Ir2CoVTaMgSb3 (Pna21) / r2SCAN / magnetization M: 0.00 Bohr magnetons per atom